When the reaction Sn-O-H* + AlMe3 → Sn-O-AlMe2* + CH4 (next cycle's ligand exchange; following O-H* + SnCl4 → O-SnCl3* + HCl and then O-SnCl3* + H2O → O-SnCl2(OH)* + HCl and then O-SnCl2(OH)* + H2O → O-SnCl(OH)2* + HCl and then O-SnCl(OH)2* + H2O → O-Sn(OH)3* + HCl; the grafted Sn is bonded to one O and one OH of the surface) on α-cristobalite SiO$_{2}$(101) surface with 4.9 single silanol groups/nm² (slab area 1.63 nm² per cell) is calculated with rev-vdW-DF2//r2SCAN+rVV10 (remark: r2SCAN+rVV10 missed its lab check on barriers; the starting surface has a lower form), the activation energy from the adsorbed state is 0.46 eV, the relative energy of the TS (separated reactants = 0) is -0.76 eV and the reverse barrier from the adsorbed products is 1.85 eV.